- Ca4SiSBr2 (space group Imma): r2SCAN+rVV10 magnetic moment per atom 0.00 μB/atom
- Th$_2$Co$_2$Al (space group C2/c, #15): r²SCAN magnetic moment per atom 0.00 μB/atom
- Y3Cu3Sb4 (space group I-43d): PBE magnetic moment per atom 0.00 μB/atom
- Mg$_2$SiS$_4$ (space group I-4, #82): PBE magnetic moment per atom 0.00 μB/atom